Simulation summary

OH-covered β-Ga2O3(010) (terminal hydroxyl density 5.8 nm⁻², bridging hydroxyl density 5.8 nm⁻²), surface Ga atom (bonded to 5 O, and to O of the adsorbate; 1.8 Å below the adsorbate-free surface's top heavy atom) beside the adsorbed product of the step O-H* + MoO2Cl2 → O-MoO2Cl* + HCl, θ = 0.73 nm⁻²
functional: HSE06 ΔSCF on r2SCAN+rVV10 geometries
remark: its lab check passed, but had no case like this; its calibration, in a metal, may not carry over; the product may have lower forms
Ga 2p3/2 XPS binding energy referred to the vacuum level of the surface before adsorption and calibrated to a single measured peak: 1122.68 eV

InGaZnO4 (amorphous, bare surface), Ga atom (bonded to 3 Cl, and to 2 O of the surface) of intact adsorbed GaCl3, θ = 0.86 nm⁻²
functional: HSE06 ΔSCF on r2SCAN+rVV10 geometries
remark: its lab check passed, but had no case like this; one small patch, and a learned potential made the glass; partly dissociated, with a bond stretched by over 18%; its calibration, in a metal, may not carry over
Ga 2p3/2 XPS binding energy referred to the vacuum level of the surface before adsorption and calibrated to a single measured peak: 1124.18 eV

adsorbate-free Ir (111) facet, Ga atom (in C2H6Ga; bonded to 2 C, and to 3 Ir of the surface) of the adsorbed product of the step GaMe3 → GaMe2* + Me*, θ = 0.98 nm⁻²
functional: RPBE ΔSCF on r2SCAN+rVV10 geometries
remark: its lab check passed, but had no case like this; its calibration, in a metal, may not carry over; the product may have lower forms
binding energy Eb of the gallium 2p3/2 level with respect to the Fermi energy after calibration to one experimental line: 1115.91 eV

bare Si(100) in the p(2×2) buckled-dimer reconstruction, Ga atom (bonded to 3 C, and to Si of the surface) of intact adsorbed GaEt3, θ = 0.85 nm⁻²
functional: r2SCAN ΔSCF on r2SCAN+rVV10 geometries
remark: its lab check passed, but had no case like this; its calibration, in a metal, may not carry over; at best metastable, as a reacted form is lower
Ga 2p3/2 XPS binding energy referred to the vacuum level of the surface before adsorption and calibrated to a single measured peak: 1120.44 eV

bare, unpassivated (110) GaAs, surface Ga atom (bonded to 3 As, and to O of the adsorbate; 0.5 Å below the adsorbate-free surface's top heavy atom; one of 2 alike) beside intact adsorbed MoO2Cl2, θ = 0.74 nm⁻²
functional: HSE06 ΔSCF on r2SCAN+rVV10 geometries
remark: its lab check passed, but had no case like this; its calibration, in a metal, may not carry over
Ga 2p3/2 XPS binding energy referred to the vacuum level of the surface before adsorption and calibrated to a single measured peak: 1121.96 eV

bare GaN(10-10), surface Ga atom (bonded to 3 N, and to Cl of the adsorbate; 0.1 Å above the adsorbate-free surface's top heavy atom) beside reacted BCl3 (split into BCl2 (on N) and Cl (on Ga)), coverage 1.01 per nm²
functional: r2SCAN ΔSCF on r2SCAN+rVV10 geometries
remark: its lab check passed, but had no case like this; its calibration, in a metal, may not carry over; other products may be lower
Ga 2p3/2 XPS binding energy referred to the vacuum level of the surface before adsorption and calibrated to a single measured peak: 1121.55 eV

β-Si3N4(0001) (6.0 NH2/nm², 6.0 NH/nm²), Ga atom (bonded to 3 C, and to N of the surface) of intact adsorbed GaMe3, θ = 0.67 nm⁻²
functional: r2SCAN ΔSCF on r2SCAN+rVV10 geometries
remark: its lab check passed, but had no case like this; its calibration, in a metal, may not carry over
Ga 2p3/2 XPS binding energy referred to the vacuum level of the surface before adsorption and calibrated to a single measured peak: 1120.03 eV